Computed values

Calculations on Sn6Co4La (space group #121) with DFT (r2SCAN) yield a mean Bader basin volume (La) of 21.6 Å³, a mean Bader basin volume (Co) of 14.1 Å³ and a mean Bader basin volume (Sn) of 22.4 Å³.
Calculations on Cu2Ni (space group #62) with DFT (r2SCAN) yield a mean Bader basin volume (Ni) of 11.2 Å³ and a mean Bader basin volume (Cu) of 11.0 Å³.
With DFT (r2SCAN), we obtain for AlPtPdMg (space group #216) a mean Bader basin volume (Mg) of 5.0 Å³, a mean Bader basin volume (Pd) of 20.9 Å³, a mean Bader basin volume (Pt) of 26.7 Å³ and a mean Bader basin volume (Al) of 6.6 Å³.
With r2SCAN+U, we obtain for CuLi2O2 (space group #71) a mean Bader basin volume (Li) of 2.9 Å³, a mean Bader basin volume (Cu) of 13.1 Å³ and a mean Bader basin volume (O) of 14.8 Å³.
Calculations on Sn2La6AsSe3 (space group #12) with r2SCAN+rVV10 yield a mean Bader basin volume (La) of 24.2 Å³, a mean Bader basin volume (Sn) of 42.4 Å³, a mean Bader basin volume (As) of 36.5 Å³ and a mean Bader basin volume (Se) of 35.2 Å³.
Calculations on CuMgSi2P4 (space group #82) with DFT (r2SCAN) yield a mean Bader basin volume (Mg) of 6.5 Å³, a mean Bader basin volume (Cu) of 14.6 Å³, a mean Bader basin volume (Si) of 9.1 Å³ and a mean Bader basin volume (P) of 28.8 Å³.
Calculations on AlY6Te2 (space group #189) with r2SCAN+rVV10 yield a mean Bader basin volume (Y) of 21.7 Å³, a mean Bader basin volume (Al) of 38.4 Å³ and a mean Bader basin volume (Te) of 40.8 Å³.
With r2SCAN+U, we obtain for VPuSr2O6 (space group #14) a mean Bader basin volume (Sr) of 16.3 Å³, a mean Bader basin volume (Pu) of 15.5 Å³, a mean Bader basin volume (V) of 6.9 Å³ and a mean Bader basin volume (O) of 13.5 Å³.
Calculations on Zr6GeTe2 (space group #189) with DFT (r2SCAN) yield a mean Bader basin volume (Zr) of 18.4 Å³, a mean Bader basin volume (Ge) of 24.2 Å³ and a mean Bader basin volume (Te) of 30.6 Å³.
Calculations on NpSr2O2N2 (space group #139) with DFT (r2SCAN) yield a mean Bader basin volume (Sr) of 17.9 Å³, a mean Bader basin volume (Np) of 14.0 Å³, a mean Bader basin volume (O) of 18.1 Å³ and a mean Bader basin volume (N) of 13.7 Å³.
With DFT (r2SCAN), we obtain for Ru2HgO6 (space group #162) a mean Bader basin volume (Hg) of 17.9 Å³, a mean Bader basin volume (Ru) of 10.0 Å³ and a mean Bader basin volume (O) of 12.3 Å³.
Calculations on IrCu2Sr3O9 (space group #164) with DFT (r2SCAN) yield a mean Bader basin volume (Sr) of 15.5 Å³, a mean Bader basin volume (Cu) of 7.3 Å³, a mean Bader basin volume (Ir) of 10.1 Å³ and a mean Bader basin volume (O) of 11.8 Å³.